Calculated properties

Crystal	Symmetry	Case	Method	Remark	Result
ordered YSc0.5In0.5N2	P2/m	(001) biaxial strain, ε = -0.8%	PET-OMat-S (machine-learned potential)	-	energy relative to the unstrained cell 2.027 meV/atom; mean in-plane stress, positive in tension -3.027 GPa
Ir2AlSi2	P-3m1	-	GGA-PBEsol	-	formation energy -0.64 eV per atom
Sr2TiSnO6	P4/mmm	under 3 GPa pressure	GGA-PBEsol	without LO-TO splitting	highest zone-center phonon frequency 818 cm⁻¹
GeBi2S4	I-4m2	-	GGA-PBEsol	-	volume 23.9 Å³ per atom